RhAl (Pm-3m), F trapped at a vacancy of Al, F next to 8 Rh and 6 Al by DFT (r2SCAN) → QTAIM atomic charge q(F) -0.74 e, fluorine atomic volume V from Bader partitioning 9.6 Å3
amorphous oxide with a metal composition of In:Ga:Zn = 4:2:3, O atom (of a hydroxyl; neighbours Zn at 1.97 Å (which has 4 O), In at 2.15 Å (5 O), Zn at 2.24 Å (4 O); H at 1.005 Å; 1.0 Å from the defect) at interstitial H (charge +1; as a hydroxyl; nearest metals Zn at 2.4 Å, In at 2.5 Å, Zn at 2.6 Å, In at 2.7 Å and Ga at 3.0 Å) by HSE06 on r2SCAN geometries (remark: such values missed their lab check; a learned potential made the glass; the sign means little, as η is near 1) → nuclear quadrupole coupling constant C_Q of ¹⁷O -4.68 MHz, asymmetry η_Q of the quadrupole coupling tensor 0.94
gaseous Ca(allyl)2, name: bis(allyl)calcium by ωB97M-V//ωB97X-D3(BJ) → energy of the relaxed cation relative to the cation at the neutral geometry -0.54 eV
aqueous half-reaction [Cu(CHN4)(H2O)4]⁺ + e⁻ ⇌ [Cu(CHN4)(H2O)2] + 2 H2O, ligand, in any protonation state: tetrazolate by r2SCAN-D4/SMD//B3LYP-D4 with no outer waters and a literature proton hydration energy (remark: the same calculation in ωB97M-V/SMD missed its lab check; the method's mean absolute error on like measurements is 0.26 V; a structure keeps a stray imaginary mode) → E°_red (vs. SHE) 0.33 V
amorphous oxide with a metal composition of In:Ga:Zn = 4:1:1, O atom (of a hydroxyl; neighbours In at 2.20 Å (which has 6 O), Zn at 2.23 Å (4 O), In at 2.33 Å (6 O); H at 0.974 Å; 0.97 Å from the defect) at interstitial H (charge +1; as a hydroxyl; nearest metals In at 2.6 Å, Zn at 2.6 Å, In at 2.7 Å, In at 2.8 Å and Ga at 3.2 Å), convolved with a 1 eV broadening function, energies calibrated on the observed peak of ZnO by r2SCAN with a full core hole (remark: such values missed their lab check; a learned potential made the glass) → O K-edge onset energy (σ = 0.25 Mb) 533.47 eV, normalized first moment of the O K-edge XAS spectrum over 528–548 eV 538.98 eV, location of the 1st of 3 maxima in the O K-edge absorption cross-section 535.2 eV, O K-edge NEXAFS peak energy (2nd peak out of 3) 540.0 eV, energy of the 3rd of 3 peaks in the O K-edge XAS spectrum 546.9 eV
nickel monosilicide (Pnma), dissolved Ga, rich conditions defined by equilibrium with the elemental solids or by vacancy formation energies falling to zero, other intermetallic or compound phases disregarded by PBEsol on r2SCAN geometries (remark: not checked against measurements) → equilibrium interstitial diffusion activation energy Q in the Ni-rich limit, measured from its lowest-energy site 4.87 eV, equilibrium interstitial diffusion activation energy Q in the Si-rich limit, measured from its lowest-energy site 3.69 eV
amorphous In-Zn oxide (In:Zn = 1:1), 36 In atoms, defect-free, quenched sample 1 by DFT (r2SCAN) (remark: not checked against measurements; a learned potential made the glass) → mean initial-state 1s binding energy of the 16 In atoms bound to 5 O minus that of all In atoms 0.05 eV, mean initial-state 1s binding energy of the 18 In atoms bound to 6 O minus that of all In atoms -0.08 eV
low-density a-InGaZnO₄ (ρ = 4.75 g/cm³), In atom (with a share of the trapped electrons; neighbours O at 2.13, 2.13 and 2.22 Å; nearest metal Zn at 2.64 Å; 1.95 Å from the defect) at an O vacancy holding one H (charge -1; as H on metal; the missing O was bonded to 1 In, 1 Ga and 1 Zn; nearest metals In at 2.0 Å, Zn at 2.0 Å, Ga at 2.0 Å, Ga at 3.0 Å and Zn at 3.7 Å) by DFT (r2SCAN) (remark: not checked against measurements; a learned potential made the glass; it may ionize in a larger cell; metals trap two of the electrons, and in HSE06 such forms are almost never as stable as charge +1; without the cell's charged background, about 0.2 eV higher per unit of positive charge; with the core hole its sign may differ) → In 1s binding energy shift in the initial-state approximation, relative to the In mean in the pristine film -0.38 eV, change in the atom's initial-state In 1s binding energy on introducing the defect -0.48 eV
the reaction CCHC(O)CHCC* → CCHC(O)CHC* + C* on Rh(211) by harmonic transition-state theory on RPBE//rev-vdW-DF2 → log10 of the forward rate coefficient in s⁻¹ at 200 °C 3.2, log10 of the forward rate coefficient in s⁻¹ at 300 °C 4.9, log10 of the forward rate coefficient in s⁻¹ at 400 °C 6.2, lg(k_rev/s⁻¹) at 300 °C, site-normalised, unit coverages 0.9
aqueous Si-N bond rupture in the Si(NHSiH₃)(OSiH₃)(OH)-NHSiH₃ cluster model of Si oxynitride with HF₂⁻ as the etching species, associative alternative to the lowest reaction path identified, at 1 M etchant with 3 more explicit waters by r2SCAN-D4/SMD//B3LYP-D4 (remark: this method missed its lab check; ωB97M-V's Si-N barriers are far below those from measured etch rates) → free energy of activation ΔG_act (25 °C, max. rise from reactants or any prior minimum) 42.0 kJ mol⁻¹
cubic boron arsenide, phosphorus at an interstitial site, best-case growth conditions for incorporation, μ_P = -0.82 eV with the elemental standard state as zero by r2SCAN with HSE06 band edges (remark: a lower state may be missing; not converged with the cell's size; not checked against measurements) → ΔE_f(q = -1) with the Fermi energy at the VBM 8.67 eV, defect formation energy with E_F halfway between the VBM and CBM 7.76 eV
reaction SnH(OH)₂(g) + e⁻ → Sn(OH)₂⁻(g) + H(g) by CCSD(T)//ωB97X-D3(BJ) (remark: not checked against measurements) → E_th (thermochemical, 0 K) 0.34 eV
Cu (Fm-3m), Ta-N pair (Ta on Cu's site and interstitial N), 108-site supercell, 1.90 Å apart, sharing 4 host neighbours, N beside 5 Cu by PBEsol on rescaled r2SCAN geometries (remark: not checked against measurements) → binding energy (positive for attraction) 1.289 eV
amorphous oxide with a metal composition of In:Ga:Zn = 1:1:2, O atom (bonded to 4 Zn at 1.86 to 2.18 Å), defect-free quenched configuration #6 by DFT (r2SCAN) (remark: such values missed their lab check; a learned potential made the glass) → nuclear quadrupole coupling constant C_Q of ¹⁷O -1.88 MHz, asymmetry η_Q of the quadrupole coupling tensor 0.84
hydrogenated amorphous silicon carbonitride (SiCN:H) with 39% H (modelled as Si36N22C28H54), reaction Si-C + H2S → Si-SH + H-C of one molecule with one Si-C bond, lowest found in a search over such bonds by r2SCAN+rVV10 (remark: this method missed its lab check on reaction energies; the glass is a bond-switching model) → reaction energy relative to the gas-phase molecule and the pristine glass (negative = exothermic) -1.71 eV
monoclinic hafnium oxide, complex formed by fluorine at the oxygen position and an oxygen vacancy, at O sites with 3 Hf neighbors (average 2.08 Å) and 3 Hf neighbors (average 2.08 Å), spin moment 1 μB in the +2 charge state and 0 μB in the +1 charge state, with the +1 charge state in a metastable structure by hybrid DFT (HSE06) (remark: the pair isn't bound at some charges; such values missed their lab check) → reorganization energy in charge state +2, from the optimized geometry of charge state +1 1.10 eV, Huang–Rhys factor S for relaxation in charge state +2 from the geometry of charge state +1 37, 1D effective phonon energy ħΩ, charge +2, +2/+1 CCD 25 meV, reorganization energy in charge state +1, from the optimized geometry of charge state +2 1.02 eV, Huang–Rhys factor S for relaxation in charge state +1 from the geometry of charge state +2 35, 1D effective phonon energy ħΩ, charge +1, +2/+1 CCD 23 meV
wurtzite indium nitride, iron at the indium position by DFT (r2SCAN) → unpaired-spin count for q = +3 2, unpaired-spin count for q = +2 3, unpaired-spin count for q = +1 4, unpaired-spin count for q = 0 5, on-site magnetic moment of Fe in the +3 charge state, integrated over the PAW sphere 1.75 μ_B, on-site magnetic moment of Fe in the +2 charge state, integrated over the PAW sphere 2.89 μ_B
beta-Si₃N₄ (0001) with 6.0 OH and 6.0 NH groups per nm², reaction O-H* + Ru(EtCp)2 → O-Ru(EtCp)* + EtCpH (Ru(EtCp)2 = bis(ethylcyclopentadienyl)ruthenium) at a full inhibitor layer of bis(dimethylamino)dimethylsilane (bound by SiMe2(NMe2)2 + H* → SiC4H12N* + C2H7N; 2.0 per nm²), supercell area 1.50 nm², p_gas = 10 Pa by transition-state theory on HSE06-D3(BJ)//r2SCAN+rVV10 (remark: not checked against measurements; from a constrained structure, not a true saddle; the slab has a lower form; with estimated vibrations) → Arrhenius activation energy referenced to the adsorbed state at 250 °C 4.42 eV, log10 k_fwd (k_fwd in s⁻¹, adsorbed reactant) at 250 °C -29.4, log10 of the reactive sticking coefficient at 250 °C -42.3
gas-phase reaction Bi(NEtMe)3 → Bi(NHMe)(NEtMe)2 + C2H4 by r2SCAN-D4//PBE0-D3(BJ) (remark: not checked against measurements) → enthalpy of activation, ΔH‡, at T = 298 K for one step 232.0 kJ mol⁻¹
gas-phase dissociative ionization e⁻ + CoCp(CO)(NH3) → CoCp(CO)⁺ + NH3 + 2 e⁻ by r2SCAN-D4//ωB97X-D3(BJ) (remark: not checked against measurements; a ground state's spin is unsure) → E_th (thermochemical, 0 K) 8.11 eV
amorphous ternary oxide containing indium and gallium in a mole ratio of 1 to 2, O atom (bonded to 2 In and 2 Ga; 3.89 Å from the defect) at interstitial H (charge -1; as H on metal; nearest metals In at 1.8 Å, Ga at 1.9 Å, Ga at 3.2 Å, In at 3.3 Å and Ga at 3.7 Å) by LAK on r2SCAN geometries (remark: such values missed their lab check; a learned potential made the glass; usually not the lowest form at this charge) → nuclear quadrupole coupling constant C_Q of ¹⁷O -2.66 MHz
Cu3Au-type TaIr₃ by r2SCAN + Boltzmann transport (remark: this method missed its lab check) → phonon-limited electrical resistivity at 295 K 7.72 uOhm cm, phonon-limited electrical resistivity at 373 K 10.0 uOhm cm, phonon-limited electrical resistivity at 673 K 18.8 uOhm cm
polar orthorhombic ZrO₂ (S.G. 29, Pca21), 3.12% O site vacancies, uncompensated, monodomain (001) epilayer, biaxial strain ε_∥ = +2%, Zr₃₂O₆₂ cell, longest lattice axis as 1, direction of P from the fluorite parent as 3 by DFT (r2SCAN) (remark: not checked against measurements) → piezoelectric stress constant e33 -2.46 C m⁻², piezoelectric stress constant e31 -3.03 C m⁻², piezoelectric stress constant e32 -2.18 C m⁻², piezoelectric stress constant e15 -0.56 C m⁻², piezoelectric stress constant e24 0.55 C m⁻²
post-reactive complex for IrF₆ + Zn(C₂H₅)₂ → Ir(C₂H₅)F₅ + Zn(C₂H₅)F (ligand exchange, gas phase), spin multiplicity 4 by r2SCAN-D4//ωB97X-D3(BJ) (remark: not checked against measurements; strong spin-orbit coupling is left out) → relative enthalpy at 298 K (vs. separated reactants) -310.3 kJ mol⁻¹
HZO (P2₁), carbon at the zirconium position, ordered alloy by r2SCAN with HSE06 band edges + a polaron self-interaction correction (remark: the host's gap may be too narrow; the carriers probably lie mostly on the host's atoms) → (0/+1) level relative to the valence band maximum 0.99 eV, donor ionization energy (0/+1) 4.72 eV
Ge4 S1 Se3 (P1̄), carbon at the germanium position, ordered compound, not a random alloy, Wyckoff site 2i, 3 × Se at d_avg = 2.55 Å by hybrid DFT (HSE06) → photoluminescence linewidth at 300 K for recombination of a conduction-band electron with the defect in charge state +1 0.33 eV
4H-silicon carbide (P6₃mc), scandium at the silicon position, 1×10²⁰ cm⁻³ defects of charge -1 on quasi-cubic Si sites of the 4H lattice, ignoring scattering by free carriers by PBEsol (partly with r2SCAN force constants) + T-matrix and Boltzmann transport (remark: the same calculation in r2SCAN missed its lab check on dopants that give free carriers; the defect's scattering is probably a little low; from a small supercell, whose images affect the defect strongly) → average inverse relaxation time for phonon-defect scattering at 2 THz (force-constant change ΔK only) 0.30 ns⁻¹, average inverse relaxation time for phonon-defect scattering at 3 THz (force-constant change ΔK only) 1.7 ns⁻¹, average inverse relaxation time for phonon-defect scattering at 4 THz (force-constant change ΔK only) 7.4 ns⁻¹, average inverse relaxation time for phonon-defect scattering at 6 THz (force-constant change ΔK only) 170 ns⁻¹, average inverse relaxation time for phonon-defect scattering at 8 THz (force-constant change ΔK only) 100 ns⁻¹, average inverse relaxation time for phonon-defect scattering at 12 THz (force-constant change ΔK only) 40 ns⁻¹
gas-phase dissociation TeMeBr⁺ → TeMe + Br⁺ by ωB97M-V//ωB97X-D3(BJ) (remark: not checked against measurements) → energy change on dissociation at 0 K 5.55 eV
Ge1 Si3 (P4̄m2), sulfur at the germanium position, ordered alloy by r2SCAN with HSE06 band edges (remark: such peaks were too low in GaN; this method missed its lab check on levels) → E_em (radiative e⁻ capture, initial charge +2) 0.50 eV
GaN (P63mc), H on N's site at the threading screw (c-type) dislocation, Burgers vector [0001], line along [0001], lowest core structure found, one defect per 10.4 Å of line by dielectric-dependent r2SCAN hybrid on r2SCAN geometries (remark: the same calculation in r2SCAN missed its lab check in Si) → E_b to the dislocation (E_b > 0 attractive), E_F at midgap, q_core = +1, q_bulk = +2 4.62 eV
amorphous form of Ga₂O₃, O atom (neighbours Ga at 1.87 Å (which has 4 O), Ga at 1.92 Å (5 O), Ga at 2.00 Å (6 O); 2.67 Å from the defect) at an O vacancy (charge +1; the missing O was bonded to 3 Ga; nearest metals Ga at 1.7 Å, Ga at 1.8 Å, Ga at 2.1 Å, Ga at 3.1 Å and Ga at 3.1 Å) by DFT (r2SCAN) (remark: a learned potential made the glass; this form is never the stable one in HSE06) → l = 0 component of the spin population in the atom's PAW augmentation sphere 0.007 electrons, p-orbital spin population in the atom's PAW sphere 0.046 electrons
surface reaction SiH₂CH₃(a) → CH₃(a) + SiH₂(a) over Ni-terminated Ni₂Si(100) (δ phase, axes b < a < c) by harmonic transition-state theory on rev-vdW-DF2 (remark: this method missed its lab check on barriers) → log10 of the forward rate coefficient in s⁻¹ at 200 °C 1.6, log10 of the forward rate coefficient in s⁻¹ at 300 °C 3.5, log10 of the forward rate coefficient in s⁻¹ at 400 °C 4.8, lg(k_rev/s⁻¹) at 300 °C, site-normalised, unit coverages 10.7